crystal & case & theory & remark & quadrupole coupling C_Q of ¹⁷O [MHz] & field-gradient asymmetry η \\
\hline
underdense amorphous InGaZnO4 of density 5.53 g/cm³ & O atom (bonded to 2 In and 1 Zn; 3.47 Å from the defect) at an O vacancy (charge +2; the missing O was bonded to 3 In; nearest metals In at 2.3 Å, In at 2.4 Å, In at 3.0 Å, Ga at 3.5 Å and In at 3.6 Å) & DFT (r2SCAN) & such values missed their lab check; a learned potential made the glass; includes a lasting rearrangement of the glass & 5.87 & 0.51 \\